DFT results

| Compound | Space group | Case | Theory | Result |
|---|---|---|---|---|
| CaCu₂Ga₂ | P4/nmm | - | r2SCAN meta-GGA | G-modulus 27 GPa; Young's modulus of elasticity 72 GPa |
| SmTaB₄ | P6/mmm | - | r2SCAN+rVV10 | G-modulus 218 GPa; Young's modulus of elasticity 497 GPa |
| Na3BiNi2O6 | C2/m | - | r2SCAN+U | G-modulus 69 GPa; Young's modulus of elasticity 171 GPa |
| Sr5Ag2 | C2/c | - | r2SCAN meta-GGA | formation enthalpy -0.17 eV/atom |
| KCuHfTe₃ | Cmcm | - | HSE06 hybrid DFT | calculated energy gap 0.31 eV |
| CsCl-type FeSi | - | dilute P impurity | r2SCAN meta-GGA | E_sol(P) 0.91 eV; P dissolution enthalpy under solute-saturated conditions 1.65 eV; misfit volume of P 1.2 Å^3 |
| CaAsP₂ | P-1 | - | r2SCAN meta-GGA | net magnetization 0.00 μB/atom |
| Hf₁₅VO₃₂ | Cm | - | HSEsol | crystal density 11.65 g/cm³; energy relative to the most stable decomposition products 119 meV per atom |